hydroxylated hexagonal La2O3(0001) with 10.0 × 10¹⁴ OH per cm², band of the O-H stretch of weakly hydrogen-bonded OH bonded to three La (the lower in wavenumber of 2 such; one mode per cell) at the reacting site before the step O-H* + O-HfCl3* → (O)2HfCl2* + HCl (earlier: HfCl4 binds at O-H and loses Cl as HCl), in-plane cell area of 1.2 nm² by r2SCAN+rVV10 (remark: such values missed their lab check in r2SCAN+rVV10; one of several forms of this termination; rough for a hydrogen-bonded group) -> anharmonic wavenumber (Morse estimate) 3480 cm-1
OH-terminated α-cristobalite SiO2(101) with 4.9 single Si-OH groups per nm², band of the O-H stretch of hydrogen-bonded OH bonded to Si (one mode per cell) at the reacting site after the step O-Hf(OMe)3* → O-HfH(OMe)2* + H2C=O (earlier: Hf(OMe)4 monomer binds at O-H and loses OMe as MeOH), in-plane cell area of 1.6 nm² by r2SCAN+rVV10 (remark: such values missed their lab check in r2SCAN+rVV10; the product may have lower forms; rough for a hydrogen-bonded group) -> anharmonic wavenumber (Morse estimate) 2977 cm-1
saturated GaN(10-10) with one Ga–NH2 bond per topmost Ga and one N–H bond per topmost N, band of the antisymmetric N-H stretch of weakly hydrogen-bonded NH2 bonded to Ga (4 modes per cell) at the reacting site before the step N-H* + HfCl4 → N-HfCl3* + HCl, in-plane cell area of 1.0 nm² by r2SCAN+rVV10 (remark: rough for a hydrogen-bonded group) -> anharmonic wavenumber (Morse estimate) 3351 cm-1
NH2/NH-terminated β-Si3N4(0001) (6.0 NH2 nm⁻², 6.0 NH nm⁻²), band of the free N-H stretch of hydrogen-bonded NH2 bonded to Hf and Si (one mode per cell) at the reacting site before the step N-HfCl(NH2)2* + NH3 → N-Hf(NH2)3* + HCl (earlier: HfCl4 binds at N-H and loses Cl as HCl, then NH3 replaces the grafted group's Cl with NH2, releasing HCl (twice)), in-plane cell area of 1.5 nm² by r2SCAN+rVV10 (remark: such values missed their lab check in r2SCAN+rVV10; rough for a hydrogen-bonded group) -> anharmonic wavenumber (Morse estimate) 3302 cm-1